| compound | case | functional | remark | ⟨σ$_{ion}$ v⟩ for Maxwellian electrons at kT_e = 2 eV [m³/s] | ⟨σ$_{ion}$ v⟩ for Maxwellian electrons at kT_e = 3 eV [m³/s] | ⟨σ$_{ion}$ v⟩ for Maxwellian electrons at kT_e = 5 eV [m³/s] | ⟨σ$_{ion}$ v⟩ for Maxwellian electrons at kT_e = 10 eV [m³/s] |
|---|---|---|---|---|---|---|---|
| gaseous GeCl(OH) | name: chloro(hydroxo)germanium | binary-encounter-Bethe (BEB) theory on G0W0 levels//ωB97X-D3(BJ) | not checked against measurements | 1.9e-16 | 1.8e-15 | 1.2e-14 | 6.3e-14 |